[r2SCAN meta-GGA] cubic MgPdPtZn (space group F-43m): N(EF) with SOC = 0.35 per eV per atom
[r2SCAN meta-GGA] tetragonal ScTiPt6 (space group P4/mmm) (remark: metallic, and in good metals electrons carry most of the heat): B/G = 2.19, speed of sound (longitudinal) = 4.75 km s⁻¹, speed of sound (transverse waves) = 2.53 km s⁻¹, mean sound velocity vm = 2.83 km s⁻¹, Debye temperature (ΘD) = 338 K, minimum phonon thermal conductivity = 0.88 W/(m K)
[r2SCAN meta-GGA] Co2Rh5Ir2 (space group C2/m): mean Bader charge on cobalt atoms = 0.48 e, mean Bader charge on rhodium atoms = -0.07 e, mean Bader charge on iridium atoms = -0.31 e
[r2SCAN+rVV10] orthorhombic Cs2MgZnSb2 (space group Ibam): energy above the convex hull = 28 meV/atom, cohesive energy of the solid = 2.38 eV/atom, calculated density = 4.88 g/cm3, E_form (SOC) = -0.603 eV/atom
[r2SCAN shifted to the HSE06 gap] CaAu2S2 (space group I41/amd): RI at 589 nm (polarization ⊥ c) = 3.12, refractive index along the c axis at 589 nm = 2.94
[r2SCAN+rVV10] monoclinic Sr2AcPaSb4 (space group P2/m), 121Sb Mössbauer spectrum: average Mössbauer isomer shift (IS) referenced to InSb = 1.00 mm/s
[r2SCAN meta-GGA] La2Pd3AgAl4 (space group P-4m2): ε2 at 3 eV excluding the intraband (Drude) term = 4.9, ε2 at 5 eV excluding the intraband (Drude) term = 6.0
[r2SCAN meta-GGA] tetragonal Ta8Ir (space group I4/mmm): density of states at the Fermi level = 0.86 per eV per atom
[r2SCAN meta-GGA] ScZrAg2 (space group P4mm): CIELAB lightness L* = 81, color coordinate a* = -4, CIE b* = 0.00, colour coordinate C* (CIELAB) = 4
[r2SCAN meta-GGA] tetragonal Ta5RhIr4 (space group P4/mmm): mean interband ε″ (800–2500 nm) = 14
[r2SCAN meta-GGA] tetragonal Co4RuAl5 (space group P4/mmm): cell volume per atom = 12 Å³/atom
[r2SCAN meta-GGA] UReB4 (space group Pbam): number of electrons in occupied 6d states per U atom = 2.7, occupied U 6d band center relative to the Fermi level = -4.68 eV, number of electrons in occupied 5f states per U atom = 2.8, occupied U 5f band center relative to the Fermi level = -1.22 eV, number of electrons in occupied 5d states per Re atom = 5.6, occupied Re 5d band center relative to the Fermi level = -3.56 eV
[r2SCAN shifted to the HSE06 gap] Ba3CaRuO6 (space group R-3c): RI (long-wavelength limit) = 2.09, optical permittivity ε_opt = 4.38, refractive index at 589 nm = 2.13, long-wavelength birefringence = 0.059, birefringence at 589 nm = 0.053, threshold energy for direct absorption of 1 per micrometer = 1.98 eV
[r2SCAN meta-GGA] tetragonal BiInF4 (space group I41/amd): bandgap pressure coefficient αP = -44.4 meV/GPa, calculated band-gap deformation potential dE_g/d ln V = 3.07 eV, calculated hydrostatic deformation potential of the lowest direct gap (dE/d ln V) = 3.50 eV, B = 69.1 GPa
[r2SCAN+rVV10] monoclinic K2LaAcTe4 (space group P2/m): number of electrons in occupied 5f states per Ac atom = 0.4, barycentre of the filled part of the Ac 5f band referenced to the valence band edge Ev = -1.78 eV, number of electrons in occupied 5s states per Te atom = 1.7, barycentre of the filled part of the Te 5s band referenced to the valence band edge Ev = -9.51 eV, number of electrons in occupied 5p states per Te atom = 4.8, barycentre of the filled part of the Te 5p band referenced to the valence band edge Ev = -1.12 eV
[r2SCAN meta-GGA] cubic SmAu2In (space group Fm-3m): shear modulus of elasticity = 21.6 GPa, E = 60.4 GPa, Poisson's ratio ν = 0.40, calculated density = 12.6 g/cm3, B = 97.6 GPa, universal elastic anisotropy (AU) = 0.41